Compound, Symmetry, Theory, Result
monoclinic As₅La₆Sb, C2/m, r2SCAN+rVV10, "band centre from the Fermi level (filled shells, Sb 5p) -1.46 eV; electrons per atom (filled shells, As 4s) 1.6; band centre from the Fermi level (filled shells, As 4s) -9.60 eV; electrons per atom (filled shells, As 4p) 3.9; band centre from the Fermi level (filled shells, As 4p) -1.65 eV"
orthorhombic Ga₂LaRu, Pnma, r2SCAN, "electrons per atom (filled shells, Ga 4s) 1.0; band centre from the Fermi level (filled shells, Ga 4s) -6.99 eV; electrons per atom (filled shells, Ga 4p) 2.0; band centre from the Fermi level (filled shells, Ga 4p) -3.02 eV"
orthorhombic Ag₂BSe₄Sr, I222, r2SCAN, elastic constant (C44) 17.8 GPa; elastic constant (C55) 22.4 GPa; elastic constant (C66) 23.8 GPa
tetragonal F₁₃H₄PSr₂, P4₁22, r2SCAN shifted to the HSE06 gap, refractive index at 589 nm (across c) 1.37; refractive index at 589 nm (along c) 1.39